Computed values

HfO2(-111) (monoclinic, clean surface), surface O atom (bonded to H and 2 Hf; 0.1 Å above the adsorbate-free surface's top heavy atom) beside reacted benzotriazole (split into C6H4N3 (on Hf) and H (on O)), coverage 0.76 per nm² / r2SCAN ΔSCF on r2SCAN+rVV10 geometries (remark: its lab check passed, but had no case like this; other products may be lower) / O 1s core ionization energy (relative to the vacuum level of the surface with no adsorbate, calibrated using one experimental peak): 536.99 eV / ΔBE(O 1s) vs. the substrate peak: 1.50 eV / initial-state contribution to the O 1s core-level shift relative to the substrate peak: 0.32 eV / final-state (screening) contribution to the O 1s binding energy shift from the substrate line: 1.18 eV
silanol-terminated SiO2 (α-cristobalite, (101) face) with 4.9 single ≡Si–OH sites per nm², surface O atom (bonded to H and Si, and to V of the adsorbate; level with the adsorbate-free surface's top heavy atom) beside the adsorbed product of the step O-VCl3* + H2O + H2O → O-VCl2(OH)* + HCl + H2O (earlier: VCl4 binds at O-H and loses Cl as HCl), coverage 0.61 per nm² / HSE06 ΔSCF on r2SCAN+rVV10 geometries (remark: its lab check passed, but had no case like this; the product may have lower forms) / O 1s core ionization energy (relative to the vacuum level of the surface with no adsorbate, calibrated using one experimental peak): 539.41 eV / ΔBE(O 1s) vs. the substrate peak: 1.46 eV
pristine α-Al2O3(1-102), O atom (bonded to H and C, and to Al of the surface; donating an H bond to O) of intact adsorbed MeOH, coverage 0.82 per nm² / r2SCAN ΔSCF on r2SCAN+rVV10 geometries / O 1s core ionization energy (relative to the vacuum level of the surface with no adsorbate, calibrated using one experimental peak): 538.69 eV / ΔBE(O 1s) vs. the substrate peak: 2.67 eV / initial-state contribution to the O 1s core-level shift relative to the substrate peak: 1.87 eV / final-state (screening) contribution to the O 1s binding energy shift from the substrate line: 0.80 eV
hydroxyl-covered wurtzite-type ZnO(0001) bearing 5.6 bridge-bonded OH groups per square nanometer, surface O atom (bonded to Zn, and to Ti of the adsorbate; 0.6 Å above the adsorbate-free surface's top heavy atom) beside the adsorbed product of the step O-H* + Ti(OiPr)4 → O-Ti(OiPr)3* + iPrOH, coverage 0.92 per nm² / r2SCAN ΔSCF on r2SCAN+rVV10 geometries (remark: its lab check passed, but had no case like this; the slab has an unscreened polarization field; the slab's own field lowers the top's lines by roughly 0.2 eV against the substrate's; the product may have lower forms) / O 1s core ionization energy (relative to the vacuum level of the surface with no adsorbate, calibrated using one experimental peak): 532.65 eV / ΔBE(O 1s) vs. the substrate peak: -0.62 eV / initial-state contribution to the O 1s core-level shift relative to the substrate peak: -0.72 eV